DFT results

Compound & Space group & Case & Theory & Remark & Result & measured \\
\hline
ZnSe (zinc selenide) & Cmc2$_{1}$ & - & MACE-MPA-0 (machine-learned potential) & - & elastic stiffness constant C$_{44}$ 22.21 GPa; Poisson's ratio (Voigt–Reuss–Hill average) 0.308; speed of sound (longitudinal, polycrystalline) 4.306 km/s; transverse wave speed c$_{T}$ in a polycrystalline solid 2.269 km/s; Debye temperature from elastic wave velocities 262.5 K & ZnSe (F-43m): longitudinal speed of sound = 4.27 km/s (298 K), transverse speed of sound = 2.46 km/s; ZnSe (cubic, F-43m): Debye temperature = 273 K (300 K); ZnSe (sphalerite, F-43m): Poisson's ratio = 0.28 (CVD material) \\
Hf$_{2}$Ti$_{2}$S$_{5}$Se$_{3}$ & Pm & point defect Bi$_\text{Se}$ (site 1 of 3), site fraction 1/6 & rev-vdW-DF2 & doubtful: it includes the strain energy of another functional's geometry & energy of substitution 2.30 eV & - \\
Sr$_{2}$ZrTiO$_{6}$ & Fm$\bar{3}$m & - & PBEsol & - & E$_{form}$ -3.32 eV per atom & - \\
Sr$_{3}$CaAl$_{8}$ & Cm & - & HSE06 & - & density of electronic states g(E) within roughly 0.4 eV on either side of the Fermi level 0.422 states/eV per atom & - \\
Ga$_{4}$SiO$_{8}$(001) slab & C2/m & 15.1 Å slab & r²SCAN & - & calculated band gap E$_{g}$ 1.79 eV & - \\
TiMo2Al2 & - & (100) film, about 10 Å thick (on the ordered crystal's own axes), with Co for the outermost Al & optB88-vdW & - & workfunction 3.89 eV & - \\
tetragonal PTO & - & vanadium-on-titanium substitution, site fraction 1/8 & DD-RSH-CAM & - & calculated widest DOS gap near the Fermi level E$_{F}$ 3.919 eV; calculated energy gap between occupied and unoccupied states 3.919 eV; total magnetization of the cell 1 Bohr magnetons; largest on-site spin moment 0.828 Bohr magnetons & - \\
Cd4S3Te & Pm & neutral Cd vacancy (site 2 of 4), 32-atom cell & AM05 & - & largest on-site spin moment 0.000 Bohr magnetons & - \\
Ag$_{3}$CuAl$_{3}$(110) slab & I4mm & 8.4 Å slab & HSE06 & doubtful: the k-mesh, or the interpolation on it, may be too coarse & workfunction 4.41 eV & - \\
Co$_{3}$Ni$_{5}$Ge$_{8}$ & Pm & point defect In$_\text{Ge}$ (site 2 of 8), site fraction 1/16 & LDA & doubtful: it includes the strain energy of another functional's geometry & energy of substitution 0.97 eV & - \\
PdSO$_{4}$ (palladium sulfate) & C2/c & point defect H$_\text{O}$ (site 2 of 2), site fraction 1/32 & r²SCAN & doubtful & calculated widest DOS gap near the Fermi level E$_{F}$ 0.873 eV & - \\
YFe4Sn6 & I-42m & (001) surface, 9.4 Å film & r²SCAN & - & average nearest-neighbor distance 2.602 Å; vertical distance between the film's topmost and bottommost nuclei 9.286 Å; minimum interatomic distance 2.381 Å & - \\
YAlGe$_{2}$O$_{7}$ & C2 & neutral point defect V$_\text{Ge}$, calculated in a cell of 33 atoms & HSE06 & - & average outward movement of the atoms coordinating the defect site 0.242 Å; largest host-atom relaxation distance 0.455 Å & - \\
NbAs & I41md & In substituting for Nb, 1 in 18 & HSE06 & - & calculated energy gap between occupied and unoccupied states 0.000 eV & - \\
LaHS$_{2}$ & P2$_{1}$/m & - & optB88-vdW & - & calculated band gap E$_{g}$ 2.35 eV & - \\
V2CS & R-3m & neutral V vacancy, 28-atom cell & r²SCAN & - & average outward movement of the atoms coordinating the defect site 0.039 Å; largest host-atom relaxation distance 0.147 Å & - \\